First-principles data

crystal, space group, functional, remark, formation energy from the elements [eV per atom], experiment
Ba2ZrTiO6, Fm-3m, DFT (r2SCAN), doubtful: it includes the strain energy of another functional's geometry, -3.52, -
Sr2TiSnO6, Amm2, DFT (PBE), -, -2.67, -
In2NP, #156, DFT (PBE), -, 0.11, -
B6Ba2NiO12, #148, DFT (PBE), doubtful: it includes the strain energy of another functional's geometry, -2.49, -
ReS2Te2W, #187, r2SCAN+D3(BJ)-ATM+SOC, doubtful: it includes the strain energy of another functional's geometry, -0.18, -
Co5NiTi4, #123, DFT (r2SCAN), doubtful, -0.32, -
beta-MoSi2, #180, PET-OMAD-S (machine-learned potential), -, -0.58, "MoSi2 (tetragonal, I4/mmm): formation enthalpy = -131.9 kJ/mol"
NbSe5Ta, #38, DFT (r2SCAN), doubtful: it includes the strain energy of another functional's geometry, -0.47, -